Formula, Space group, System, Method, Remark, "r_min(Na–N), charge state q = +3 [Å]", Displacement of Na from the lattice site in charge state +3 [Å], "r_min(Na–N), charge state q = +1 [Å]", Displacement of Na from the lattice site in charge state +1 [Å], "r_min(Na–N), charge state q = -1 [Å]", Displacement of Na from the lattice site in charge state -1 [Å]
yttrium aluminum nitride (YAl3N4), No. 8, "Na substituting for Y, atomically ordered alloy", DD-RSH-CAM, this charge state isn't settled, 2.13, 0.46, 2.09, 0.52, 2.15, 0.12